Calculations on BiIn5(10-10) (space group R32, #155) (9.9 Å slab) with r2SCAN+SOC (remark: doubtful: the cells may differ in a second way, such as a distortion that only some of them made, so their differences needn't come from the stated change) yield a work function of 3.94 eV.